formula & space group & theory & m$_e$* [m_0] \\
\hline
Ga2 In1 P3 & P3m1 & DFT-PBEsol & 0.16 \\